- Co2 Ga3 V1 (space group P4/mmm, #123), (110) surface, slab thickness = 7.9 Å: SOGGA electronic density of states near the Fermi level (within about 0.2 eV) 0.820 states/eV per atom
- La1 Mo2 N6 Y1 (space group Pm, #6): r²SCAN electron effective mass 0.92 mₑ